Computed values

Formula	Symmetry	Functional	Aggregate shear-wave velocity VS [km/s]	Elastic Debye temperature θD [K]
RbLiCd3O4	Cm	DFT (PBEsol)	2.102	283.1
Ag2La4HgSn	No. 47	DFT (PBEsol)	1.429	158.7
Be4Sn4P4Bi3Sb	No. 1	MACE-MPA-0 (machine-learned potential)	1.951	223.6
Zr6C4NO	C2/m	r2SCAN meta-GGA	5.018	706.0
Zr3Ta3SiGe2	No. 174	PET-OMAD-S (machine-learned potential)	2.608	331.7
Lu3ScCS3	No. 38	PET-OMAD-S (machine-learned potential)	2.708	345.3
MgNi3PdAg4	No. 44	EAM (force field)	2.026	271.4
Gd2CuPtAl8Ge4	No. 12	MACE-MPA-0 (machine-learned potential)	2.521	311.5